Relaxed structures from a DFT study of F on C's site next to Ga on Si's site in SiC (P63mc); 4H polytype, on the hexagonal site of Si and the quasi-cubic site of C

They can include metastable forms, forms that only their symmetry keeps from distorting, and reference structures, such as a clean host or a free molecule. Many lattices were held, and may come from another functional. Learned potentials proposed many of the starting structures, and made any amorphous part.

A supercell with the defect (79 C, 1 F, 1 Ga and 79 Si atoms, charge +1, net moment 1 μB), relaxed in HSE06:
160
Lattice="-6.1558 10.6622 0 7.6948 -2.6655 -10.0772 -12.3116 -5.3311 0" pbc="T T T"
Si -4.638 -2.687 -10.057
Si -1.527 -2.687 -10.054
Si -3.087 -0.017 -10.062
Si 0.005 -0.013 -10.076
Si -4.612 2.663 -10.052
Si -6.162 -0.016 -10.049
C -6.166 -5.324 -8.198
C -3.071 -5.323 -8.199
C -7.703 -2.664 -8.19
C -4.622 -2.666 -8.179
C -1.532 -2.667 -8.176
C 1.536 -2.666 -8.191
C 4.614 -2.666 -8.186
C -9.237 -0.005 -8.193
C -6.167 -0.007 -8.166
C -3.066 -0.006 -8.178
C -0.003 0.001 -8.191
C 3.075 -0.001 -8.188
C -10.771 2.671 -8.184
C -7.688 2.666 -8.197
C -4.615 2.673 -8.169
C -1.54 2.662 -8.192
C 1.536 2.665 -8.188
C -6.153 5.33 -8.19
C -3.08 5.328 -8.191
C -0.002 5.331 -8.185
Si -4.619 -6.19 -7.601
Si 0.002 -3.558 -7.555
Si -6.166 -3.546 -7.561
Si -3.079 -3.549 -7.56
Si -7.702 -0.893 -7.55
Si -4.618 -0.888 -7.552
Si 1.537 -0.891 -7.559
Si 4.612 -0.887 -7.56
Si -9.218 1.769 -7.593
Si -6.153 1.774 -7.557
Si -3.079 1.774 -7.554
Si -0.002 1.776 -7.558
Si 3.074 1.775 -7.558
Si -7.692 4.444 -7.569
Si -4.618 4.444 -7.551
Si -1.545 4.441 -7.559
Si 1.536 4.44 -7.56
Si -3.086 7.103 -7.565
Si -0.009 7.106 -7.576
Si -1.536 -0.891 -7.548
C -7.696 -6.22 -5.664
C -9.238 -3.555 -5.663
C -6.162 -3.538 -5.677
C -3.079 -3.543 -5.665
C -10.777 -0.889 -5.662
C -7.707 -0.883 -5.656
C -4.62 -0.882 -5.659
C -1.538 -0.886 -5.657
C 1.536 -0.89 -5.664
C -9.221 1.777 -5.679
C -6.158 1.778 -5.662
C -3.079 1.778 -5.661
C -0.003 1.777 -5.664
C -7.695 4.447 -5.67
C -4.62 4.443 -5.658
C -1.54 4.445 -5.663
C -10.771 4.482 -5.702
C -6.159 7.107 -5.662
C -3.087 7.101 -5.679
C -12.304 1.785 -5.644
Si -10.749 2.703 -5.311
Si -6.168 -5.305 -5.053
Si -7.678 2.676 -5.057
Si -9.22 5.354 -5.059
Si -7.7 -2.662 -5.042
Si -4.621 -2.656 -5.04
Si -1.537 -2.659 -5.04
Si -9.244 -0.006 -5.041
Si -6.16 0.002 -5.038
Si -3.078 0.002 -5.037
Si 0.001 0.001 -5.037
Si 3.076 -0.001 -5.04
Si -4.615 2.666 -5.042
Si -1.54 2.664 -5.039
Si 1.537 2.66 -5.04
Si -6.152 5.335 -5.041
Si -3.082 5.33 -5.038
Si 0.001 5.321 -5.035
Si -4.62 7.995 -5.043
Si -1.564 7.997 -5.045
F -10.484 2.986 -3.469
C -7.699 -2.656 -3.153
C -4.612 -2.647 -3.151
C -9.237 -0.004 -3.151
C -13.942 2.588 -3.195
C -1.551 2.65 -3.15
C -7.689 2.664 -3.161
C -4.62 2.654 -3.152
C -12.293 5.421 -3.198
C -9.221 5.366 -3.16
C -7.698 8.009 -3.151
C -4.64 7.989 -3.153
C -9.229 -5.341 -3.149
C -10.775 -2.673 -3.149
C -12.347 -0.038 -3.149
C -6.166 0.003 -3.149
C -3.081 0.001 -3.148
C 0 -0.001 -3.148
C -6.16 5.329 -3.15
C -3.094 5.307 -3.149
Si -10.769 -4.452 -2.521
Si -7.691 -4.426 -2.53
Si -12.327 -1.812 -2.515
Si -9.233 -1.793 -2.518
Si -6.157 -1.774 -2.521
Si -3.08 -1.768 -2.52
Si -13.88 0.867 -2.517
Si -7.699 0.882 -2.51
Si -4.62 0.884 -2.519
Si -1.542 0.88 -2.52
Si -15.415 3.534 -2.528
Si -3.085 3.541 -2.521
Si -6.131 3.557 -2.517
Si -9.051 3.675 -2.485
Si -10.779 6.247 -2.521
Si -4.619 6.214 -2.522
Si -7.676 6.251 -2.518
Si -6.161 8.889 -2.521
Si -10.804 0.665 -2.413
Ga -12.513 3.645 -2.43
C -9.244 3.545 -0.652
C -10.769 -4.447 -0.624
C -12.316 -1.788 -0.623
C -9.228 -1.784 -0.625
C -6.156 -1.779 -0.625
C -13.853 0.881 -0.619
C -10.776 0.854 -0.573
C -7.7 0.883 -0.621
C -4.619 0.885 -0.622
C -1.54 0.884 -0.622
C -15.386 3.544 -0.626
C -3.083 3.55 -0.626
C -6.159 3.55 -0.624
C -13.841 6.211 -0.629
C -10.775 6.219 -0.626
C -7.696 6.219 -0.623
C -4.621 6.215 -0.626
C -9.234 8.884 -0.623
C -6.156 8.883 -0.623
C -12.306 3.54 -0.504
Si -10.77 -2.67 -0.01
Si -7.689 -2.675 -0.004
Si -6.156 -0.006 -0.001
Si -3.08 -0.004 -0.003
Si 0 -0.003 -0.01
Si -4.618 2.66 0
Si -1.549 2.66 -0.007
Si -15.383 5.324 -0.014
Si -9.243 5.342 0
Si -6.157 5.329 0
Si -3.085 5.325 -0.002
Si -10.775 7.995 -0.003
Si -7.697 7.998 -0.002
Si -4.618 7.99 -0.008
